Simulation summary

Formula & Space group & Method & Remark & Energy per atom referenced to the P4/nmm structure [meV per atom] \\
\hline
BaZrN$_{2}$ & I$\bar{4}$2d & LDA (VWN) & doubtful: it includes the strain energy of another functional's geometry & 100.4 \\
WAl & Pm$\bar{3}$m & DFT-HSE06 & doubtful: it includes the strain energy of another functional's geometry & 573.1 \\